Computed values

Pt substituting for Au in BaAu4Bi (F-43m) (1 in 16) was studied in rev-vdW-DF2 (remark: doubtful: it includes the strain energy of another functional's geometry), where its energy of substitution equals 0.32 eV.

Within DFT-r2SCAN, Te substituting for V in scheelite-type ScVO4 (I41/a) (1 in 4) is found to have an energy of substitution of 6.43 eV.

Within DFT-r2SCAN, Sr3Ni4Cu4 (I-42m) (remark: doubtful: the average over energy may be far from the value at the Fermi level itself, and can even change the other way) is found to have an average DOS within approximately ±0.4 eV of the Fermi level of 0.746 states/eV per atom.

Within DFT-r2SCAN, the (311) surface of fluorite-type PtSn2 (Fm-3m) (3.9 Å film) is found to have an average DOS within approximately ±0.2 eV of the Fermi level of 0.622 states/eV per atom.